Computed values

CaMg4Au2 (space group P4_2/mnm), Sr substitutional on Ca (Sr(Ca)), site fraction 1/4; r²SCAN+SOC; mean density of states in a window of roughly ±0.4 eV centred on E_F: 0.390 states/eV per atom
Sr2Fe3O3Se2 (space group Pbam), Sb substitutional on Se (Sb(Se)), site fraction 1/8; MS1; mean density of states in a window of roughly ±0.4 eV centred on E_F: 0.192 states/eV per atom; spin polarization ratio near the Fermi energy: 12.58 %; total spin magnetic moment of the cell: 45 μB; maximum site-projected spin moment: 3.543 μB
NbW2B6 (space group R-3m); r²SCAN-L; mean density of states in a window of roughly ±0.4 eV centred on E_F: 0.351 states/eV per atom
AuNbS3 (space group P2_1/m), Ti substitutional on Nb (Ti(Nb)), site fraction 1/6; rVV10; mean density of states in a window of roughly ±0.4 eV centred on E_F: 0.258 states/eV per atom
Nb3MoN4 (space group Amm2); HSE06; mean density of states in a window of roughly ±0.4 eV centred on E_F: 0.226 states/eV per atom
ordered Zr2Ge0.5Si0.5 (space group P4/mcc); PBEsol; mean density of states in a window of roughly ±0.4 eV centred on E_F: 0.594 states/eV per atom
AgCu3Zn4 (space group P4/mmm), neutral Ag-on-Cu antisite (Ag(Cu)) (site 2 of 3), 32-atom simulation cell; PBEsol; mean density of states in a window of roughly ±0.4 eV centred on E_F: 0.250 states/eV per atom
HfTi3VN5 (space group Cm); r²SCAN (remark: doubtful: a missing or small moment may come from starting with too little spin, or none); mean density of states in a window of roughly ±0.4 eV centred on E_F: 0.399 states/eV per atom
Cr7Ge (space group R-3m), close dopant pair; r²SCAN+SOC (remark: doubtful: the run may have ended in a false, metastable or unconverged electronic or spin state); mean density of states in a window of roughly ±0.4 eV centred on E_F: 0.671 states/eV per atom; total spin magnetic moment of the cell: 0.042 μB; maximum site-projected spin moment: 0.005 μB
Si6GeSn5 (space group Cm), neutral Si-on-Sn antisite (Si(Sn)) (site 4 of 5), 36-atom simulation cell; r²SCAN; mean density of states in a window of roughly ±0.4 eV centred on E_F: 0.081 states/eV per atom
Nb2RhCo2 (space group P4/mbm), neutral Nb-on-Rh antisite (Nb(Rh)), 30-atom simulation cell; r²SCAN; mean density of states in a window of roughly ±0.4 eV centred on E_F: 0.704 states/eV per atom
ScZrRuCo (space group F-43m); BEEF-vdW; mean density of states in a window of roughly ±0.4 eV centred on E_F: 0.556 states/eV per atom
Mg2Rh (space group I4/mcm), Li substitutional on Mg (Li(Mg)), site fraction 1/16; r²SCAN; mean density of states in a window of roughly ±0.4 eV centred on E_F: 0.419 states/eV per atom
Sc5ZrRh4 (space group P4/mmm), Y substitutional on Sc (Y(Sc)) (site 1 of 3), site fraction 1/20; PBEsol; mean density of states in a window of roughly ±0.4 eV centred on E_F: 0.676 states/eV per atom
iridium monoboride (IrB) (space group Cmcm), Mn substitutional on Ir (Mn(Ir)), site fraction 1/16; PBEsol; mean density of states in a window of roughly ±0.4 eV centred on E_F: 0.174 states/eV per atom
La8IrPt5 (space group I-4); HSE06; mean density of states in a window of roughly ±0.4 eV centred on E_F: 0.710 states/eV per atom
Sr3Ag9In2 (space group C2/m), Mg substitutional on In (Mg(In)), site fraction 1/4; PBEsol; mean density of states in a window of roughly ±0.4 eV centred on E_F: 0.422 states/eV per atom
Ti2NbSi2 (space group P4/mbm), Mn substitutional on Ti (Mn(Ti)), site fraction 1/12; r²SCAN+rVV10; mean density of states in a window of roughly ±0.4 eV centred on E_F: 0.484 states/eV per atom; spin polarization ratio near the Fermi energy: 6.38 %; total spin magnetic moment of the cell: 2.46 μB; maximum site-projected spin moment: 3.184 μB
WMo5N3 (space group P3m1); HSE06; mean density of states in a window of roughly ±0.4 eV centred on E_F: 0.412 states/eV per atom
Ca2Ni4AlSi3 (space group C222); HISS (remark: doubtful: it relaxed to a cell whose proportions differ from the given one's by over 8%); mean density of states in a window of roughly ±0.4 eV centred on E_F: 0.390 states/eV per atom
Nb2SSe3 (space group P-6m2), neutral S-on-Se antisite (site 3 of 3), 36-atom cell; HSE06+D3(BJ); mean density of states in a window of roughly ±0.4 eV centred on E_F: 0.616 states/eV per atom
LaRuIn (space group P31m); r²SCAN; mean density of states in a window of roughly ±0.4 eV centred on E_F: 0.716 states/eV per atom
Ni3Zn4 (space group P6_3/m); r²SCAN+SOC; mean density of states in a window of roughly ±0.4 eV centred on E_F: 0.548 states/eV per atom
Cu2C3S3 (space group P-1), Si substituting for C (site 3 of 3), 8.33% Si; vdW-DF3-opt2; mean density of states in a window of roughly ±0.4 eV centred on E_F: 0.229 states/eV per atom
MgIr2Sn2 (space group Pmmn), neutral Ir-site vacancy (V(Ir)) (8-fold site), 30-atom simulation cell; r²SCAN+SOC; mean density of states in a window of roughly ±0.4 eV centred on E_F: 0.355 states/eV per atom
Sr2Cu3O5 (space group Cmmm), C substitutional on O (C(O)) (site 1 of 3), dopant: C, 10%; SCAN+rVV10; mean density of states in a window of roughly ±0.4 eV centred on E_F: 0.301 states/eV per atom
Au4Cu4Ge (space group I4/mmm), Ga substitutional on Au (Ga(Au)), site fraction 1/12; r²SCAN+rVV10+SOC; mean density of states in a window of roughly ±0.4 eV centred on E_F: 0.308 states/eV per atom
Fe8Co5Ni3 (space group P4mm); r²SCAN+rVV10; mean density of states in a window of roughly ±0.4 eV centred on E_F: 0.745 states/eV per atom; spin polarization ratio near the Fermi energy: -63.49 %; maximum site-projected spin moment: 3.134 μB
Zr2AlN (space group R-3m), neutral Zr vacancy, 52-atom cell; r²SCAN; mean density of states in a window of roughly ±0.4 eV centred on E_F: 0.368 states/eV per atom
Rh3P2 (space group C222); r²SCAN; mean density of states in a window of roughly ±0.4 eV centred on E_F: 0.504 states/eV per atom
niobium monosulfide (NbS) (space group P-3m1); rev-vdW-DF2; mean density of states in a window of roughly ±0.4 eV centred on E_F: 0.630 states/eV per atom
YZnSn (space group P6_3/mmc), Ca substitutional on Y (Ca(Y)) (next to 6 Zn), site fraction 1/12; rev-vdW-DF2; mean density of states in a window of roughly ±0.4 eV centred on E_F: 0.185 states/eV per atom